Calculated properties

In experiments on Dy2S3 (Pnma), the band gap is 1.77 eV (orthorhombic). According to HSE06+D3, alpha-dysprosium(III) sulfide (remark: 4f levels left out) has a calculated least direct gap of 1.15 eV and a calculated band gap with spin-orbit coupling of 1.13 eV.
According to RPBE, the (0001) surface of HfNb2C2 [R-3m] (slab: large) has an adsorption energy of O by RPBE of -2.089 eV.
At the r2SCAN+rVV10 level, Hf4ZnIn10Al [P4mm, #99] shows an elongation of the equilibrium shape of 1, a flatness of the equilibrium shape of 1.08, a mean surface energy of the equilibrium shape of 1.19 J/m², a formation energy of a 5 nm particle of 0.000 eV per atom, a sphericity of the equilibrium shape of 0.93 and a share of the equilibrium shape on {001} of 12 %.
According to HSE06, Ga2Ti2O7 [P2/m, #10] has a calculated band gap of 3.87 eV.
At the r2SCAN level, Ti2AlGe3 [Amm2, #38] shows a bulk modulus of 120 GPa.
At the r2SCAN level, AuGa2 [Fm-3m, #225] shows a shear modulus of 19 GPa and a Young's modulus of 54 GPa.
At the r2SCAN level, InSiSe3 [P-31m] shows a binding energy of a hydrogen-like donor of 19.8 meV, an orbital radius of a hydrogen-like donor of 32.2 Å and a static permittivity that screens a point charge of 11.5.
At the PBEsol level, HfTaN [P4/nmm, #129] shows an energy of formation of -1.22 eV per atom.
At the r2SCAN level, Th4GeSe3 [I4/mmm, #139] shows a bulk modulus of 102 GPa.
At the r2SCAN level, the (001) Ni6InTe2 surface [I4mm, #107] shows an adsorption energy of whole H2 in r2SCAN of -0.12 eV.
At the r2SCAN level, the (201) Hf2TiSi2 surface [P4/mbm, #127] (remark: on (201), next to Hf and Ti) shows an energy of H2O's fragments side by side in r2SCAN of -3.60 eV.
According to r2SCAN, ThAg2Cd [Fm-3m, #225] has a volume of 22.5 Å³ per atom.